| formula | system | functional | remark | binding energy (positive if bound) relative to interstitial F 5.0 Å into the amorphous InGaZnO4, Fermi level at the VBM of amorphous InGaZnO4 [eV] | binding energy (positive if bound) relative to interstitial F 5.0 Å into the amorphous InGaZnO4, Fermi level at mid-gap of amorphous InGaZnO4 [eV] |
|---|---|---|---|---|---|
| C on O's site with added F near the interface of amorphous HfO2 on amorphous InGaZnO4 | 0.9 Å into the amorphous InGaZnO4 from interface 1 | r2SCAN | one site in one model; includes a wider rearrangement of the stack; its depth differs with its charge; an unsure charge correction; not checked against measurements | 2.70 | 2.70 |